| crystal | case | method | remark | result |
|---|---|---|---|---|
| gaseous Rh(Me-amd)⁻ | quartet, anion of: (N,N'-dimethylacetamidinato)rhodium | ωB97X-D3(BJ) | a ground state's spin is unsure | Hirshfeld charge q(Rh) -0.42 e; Hirshfeld charge on the N,N'-dimethylacetamidinato ligand -0.58 e; Hirshfeld spin population on the Rh atom 2.82; Hirshfeld spin population on the N,N'-dimethylacetamidinato ligand 0.18 |
| short-circuited Mo(110)/Hf0.5Zr0.5O2(001)/Mo(110) capacitor with a polar Pca2_1 film | 6 cation planes thick, ordered alloy, bcc Mo strained to fit the film, abrupt single-domain model, polarization counted from cubic fluorite | r2SCAN+rVV10 | this method missed its lab check; the film is so thin that its interfaces distort its middle; includes any change in the interface's bonding | ferroelectric modulation of the electron barrier height (polarisation away from minus towards the electrode) 0.15 eV; n-type SBH difference between polarization states (away from minus toward the electrode, scaled to large film thickness) 0.16 eV; effective screening length of the electrodes 0.013 Å |
| gas-phase reaction TeH(OSiMe3) → Te + SiMe3(OH) | - | ωB97M-V//PBE0-D3(BJ) | not checked against measurements; the products need a change of spin | ΔH^‡(298 K), single step 170.9 kJ mol⁻¹; Gibbs activation energy of the one-step reaction at 298 K and 1 bar 172 kJ mol⁻¹; Gibbs activation energy of the one-step reaction at 500 K and 1 bar 174 kJ mol⁻¹; Gibbs activation energy of the one-step reaction at 700 K and 1 bar 175 kJ mol⁻¹ |
| oxygen vacancy in amorphous mixed Ga–Zn oxide, metal ratio Ga:Zn = 1:2 | 156-atom sample no. 4, Fermi level at the conduction band minimum, against ½O2 | HSE | a learned potential made the glass; not checked against measurements | formation energy at the most stable site in charge state +2 2.94 eV; formation energy at the most stable site in charge state 0 2.85 eV |
| InGaZnO4 with an amorphous structure | O atom (neighbours Ga at 1.86 Å (which has 4 O), Zn at 1.97 Å (3 O), In at 2.06 Å (5 O); 2.23 Å from the defect) at an O vacancy (charge 0; the missing O was bonded to 2 Ga and 1 Zn; nearest metals In at 2.1 Å, Zn at 2.1 Å, Ga at 2.2 Å, Ga at 2.9 Å and In at 3.2 Å) | HSE06 ΔSCF on r2SCAN geometries | not checked against measurements; a learned potential made the glass | O 1s XPS binding energy shift vs. the mean over O atoms in the defect-free film 0.12 eV |
| wurtzite AlN containing 66.7 at.% gallium relative to total cations | stress-free, one quasi-random Ga32Al16N48 cell | GGA-PBEsol | the same calculation in r2SCAN+rVV10 missed its lab check | high-frequency relative permittivity ε∞ perpendicular to c 5.34; extraordinary component of the high-frequency dielectric tensor, E ∥ c 5.53 |
| gas-phase dissociative ionization e⁻ + AlH(OEt) → AlH + OEt⁺ (rearranged) + 2 e⁻ | - | r2SCAN-D4//ωB97X-D3(BJ) | not checked against measurements | thermochemical reaction threshold ΔE(0 K) 9.98 eV |
| 2H-MoTe2:Ta (P63/mmc, [Ta] = 4.1×10²⁰ cm⁻³, 3.12% of Mo sites) | bulk layered crystal, periodic array of neutral dopants, at the undoped r2SCAN+rVV10 lattice, no spin-orbit coupling | LAK on r2SCAN+rVV10 geometries | not checked against measurements; the sampled k-points may miss some valleys | distance of EF below the VB edge 0.075 eV; depth of EF below the CB edge 0.998 eV |
| aluminium nitride | germanium substitutional on nitrogen (GeN), net spin 2 μB at charge +1 and 1 μB at charge 0 | DD-r2SCAN | the carrier changes its orbital on the way; from an extrapolated curve; such barriers missed their lab check, and real ones can be far lower | classical barrier to hole trapping by the defect in charge state 0, from configuration-coordinate curves 1.55 eV |
| CsCl-type PdCa | r2SCAN structure | HSE | - | average Fermi velocity 9.57 ×10⁵ m/s |
| a-Si3N4 with 4.3 NH2/nm² and 4.3 NH/nm² | reaction N-H* + Ru(tmm)(CO)3 → N-Ru(CO)3(tmm·H)* (Ru(tmm)(CO)3 = tricarbonyl(trimethylenemethane)ruthenium) at a full inhibitor layer of HCOOH (bound by HCOOH + NH2* → CHO2* + NH3; 4.3 per nm²), less one molecule per cell,, 1.16 nm² cell, gas at 10 Pa | transition-state theory on rev-vdW-DF2//r2SCAN+rVV10 | not checked against measurements; from a constrained structure, not a true saddle; its edge-sharing tetrahedra may be unusually reactive; one patch of a glass that a learned potential made; the slab has a lower form; the true top may be higher; with estimated vibrations | log10 of the rate constant from the adsorbed state in s⁻¹ at 250 °C -0.2 |
| hydroxylated ZrO2(-111) in the monoclinic phase, with 4.5 bridging OH/nm² | reaction O-[C3H9Si]* + MoCl5 → O-MoCl4* + [C3H9Si]Cl at a full inhibitor layer of (dimethylamino)trimethylsilane (bound by SiMe3(NMe2) + H* → SiC3H9* + C2H7N; 3.0 per nm²), less one molecule per cell,, 1.33 nm² cell | r2SCAN+rVV10 | an unconfirmed saddle; other bonds change too | dTS(Si–Cl), reacting atoms 2.39 Å; dTS(Mo–O), reacting atoms 1.75 Å; dTS(Si–O), reacting atoms 1.99 Å; dTS(Mo–Cl), reacting atoms 2.52 Å |